First-principles data

formula	symmetry	system	theory	result
SnCr₂Ge₃	Amm2	-	LDA	DOS near EF (about ±0.4 eV) 0.479 states/eV per atom
In₂CdNi₉	P3̄m1	using the Pt₉CdIn₂ cell parameters	r2SCAN	DOS near EF (about ±0.4 eV) 1.072 states/eV per atom; spin polarisation near the Fermi level -62.56 %; highest spin magnetic moment among all atomic sites 0.566 μ_B
Co₅Zr	F4̄3m	-	PBEsol	DOS near EF (about ±0.4 eV) 1.353 states/eV per atom; spin polarisation near the Fermi level -67.81 %; Hill shear modulus 82.36 GPa; polycrystalline Young's modulus (Hill) 218.3 GPa; elastic stiffness c11 304.2 GPa; elastic stiffness c12 160.8 GPa
GaIn₂Ni₃Ti₃	Amm2	-	SG4	DOS near EF (about ±0.4 eV) 0.693 states/eV per atom; ΔE_mix vs. P6̄2m TiNiGa and P6̄2m TiNiIn -0.904 meV/atom
TiZrHfTe₃S₃	P1	-	r2SCAN+D3(BJ)	DOS near EF (about ±0.4 eV) 0.214 states/eV per atom; highest Γ-point phonon frequency of the simulation cell 314.6 cm⁻¹; ΔE_mix vs. P312 HfZrTiS₆ and P312 HfZrTiTe₆ 15.66 meV/atom
Ta2CN	Amm2	-	LDA	DOS near EF (about ±0.4 eV) 0.344 states/eV per atom
ZnTi₂N	C2/m	-	AM05	DOS near EF (about ±0.4 eV) 0.594 states/eV per atom
AgCuAu₂Ba₄As₄	Imm2	-	PBEsol	DOS near EF (about ±0.4 eV) 0.171 states/eV per atom; Hill shear modulus 33.41 GPa; polycrystalline Young's modulus (Hill) 84.02 GPa; highest Γ-point phonon frequency of the simulation cell 193.7 cm⁻¹; ΔE_mix vs. P6̄m2 Ba₂AuCuAs₂ and P6̄m2 Ba₂AuAgAs₂ -2.344 meV/atom; ν_VRH 0.257